First-principles data

Within r²SCAN+rVV10, Hf2MoIn [Fm-3m] is found to have a shear modulus of 45 GPa and an elastic modulus of 123 GPa.
Within HSE06, ZrTi7V16O56 [R-3] is found to have a computed VBM–CBM gap of 3.55 eV.
Within HSE06, cadmium orthostannate [Pbam] is found to have a computed direct band gap of 2.12 eV, a computed band gap in the presence of spin-orbit coupling of 2.08 eV, a ρ of 7.63 g/cc and a formation energy ΔE_cp relative to the most competing phases of 21 meV atom⁻¹.
Within r2SCAN, GaAlN2 [P3m1] is found to have a ρ of 4.75 g/cc, a formation energy ΔE_cp relative to the most competing phases of 9 meV atom⁻¹ and a cohesive energy of the solid of 5.13 eV/atom.